Computed values

When InCuPt₂ [P4/mmm] is calculated with HSE (remark: without LO-TO splitting), the ω_max(Γ) is 191 1/cm.
We ran HSE on SbAl3P4 [P3m1] (remark: without LO-TO splitting) and found that its ω_max(Γ) is 458 1/cm.
When InCdPSe [R3m] is calculated with GGA-PBEsol (remark: without LO-TO splitting), the ω_max(Γ) is 302 1/cm.
When Hg₂Zn₄Se₄TeS [Cm] is calculated with GGA-PBEsol (remark: without LO-TO splitting), the ω_max(Γ) is 266 1/cm.
We ran GGA-PBEsol on SrS₃ (strontium trisulfide) [P4̄2₁m] (remark: without LO-TO splitting) and found that its ω_max(Γ) is 451 1/cm.
We ran r²SCAN on Al₃Fe₂Mn [P4/mmm] (remark: doubtful: it relaxed to a cell whose proportions differ from the given one's by over 8%; without LO-TO splitting) and found that its ω_max(Γ) is 365 1/cm.
We ran MACE-MPA-0+D3(BJ) (machine-learned potential) on CdI2-type nickel dioxide (+2.4% shear, axes [11̄00] and [0001]) (remark: doubtful: it relaxed to a cell whose proportions differ from the given one's by over 8%; without LO-TO splitting) and found that its ω_max(Γ) is 609 1/cm.
We ran GGA-PBEsol on Mo₂SnCGe₂ [I4̄m2] (remark: without LO-TO splitting) and found that its ω_max(Γ) is 656 1/cm.
When Ir₃Ti₂Ca [P4/mmm] is calculated with GGA-PBEsol (remark: without LO-TO splitting), the ω_max(Γ) is 333 1/cm.
We ran SevenNet-l3i5 (machine-learned potential) on Cs2AcLaSe4 [P2/m] (remark: without LO-TO splitting) and found that its ω_max(Γ) is 132 1/cm.
We ran r²SCAN on HfSi₃C₄ [P4̄m2] (lattice parameters set to TiSi₃C₄ values) (remark: without LO-TO splitting) and found that its ω_max(Γ) is 914 1/cm.
We ran HSE on AlZr₂ [I4/mcm] (+4.5% uniaxial deformation along [100]) (remark: without LO-TO splitting) and found that its ω_max(Γ) is 384 1/cm.
We ran GGA-PBEsol on Ge₂SnS₂Te [P3m1] (remark: doubtful: it relaxed to a cell whose proportions differ from the given one's by over 8%; without LO-TO splitting) and found that its ω_max(Γ) is 241 1/cm.
When SrCoSi [P4/nmm] is calculated with PET-OMat-S (machine-learned potential) (remark: without LO-TO splitting), the ω_max(Γ) is 373 1/cm.
When Mg₂PbH₆ [P4/mmm] is calculated with vdW-DF-C09 (remark: without LO-TO splitting), the ω_max(Γ) is 1670 1/cm.
When Be2Hg2Se3Te [R3m] is calculated with N12 (remark: without LO-TO splitting), the ω_max(Γ) is 556 1/cm.
We ran PET-MAD-S 1.6 (machine-learned potential) on Ti₂MoHfN₄ [Pmm2] (remark: without LO-TO splitting) and found that its ω_max(Γ) is 700 1/cm.
We ran r²SCAN on Al₂InNP₂ [Cm] (remark: without LO-TO splitting) and found that its ω_max(Γ) is 645 1/cm.
When Pd3In [Pm-3m] (+1.5% biaxial strain in the (111) plane, other dimensions held) is calculated with r²SCAN (remark: without LO-TO splitting), the ω_max(Γ) is 181 1/cm.
When MgYCu3Ag [R3m] is calculated with HSE (remark: without LO-TO splitting), the ω_max(Γ) is 239 1/cm.
We ran PET-OMAD-S (machine-learned potential) on Al4PAs2Sb [I-4] (remark: without LO-TO splitting) and found that its ω_max(Γ) is 387 1/cm.
When CdPbTe₂ [P3m1] is calculated with rVV10 (remark: without LO-TO splitting), the ω_max(Γ) is 157 1/cm.
When GaY₃Se₂ [Immm] (-1% equibiaxial strain in (001)) is calculated with PET-OMAD-S (machine-learned potential) (remark: without LO-TO splitting), the ω_max(Γ) is 208 1/cm.
We ran PBEsol+D3 on ClF3 [Cmc21] (remark: without LO-TO splitting) and found that its ω_max(Γ) is 690 1/cm.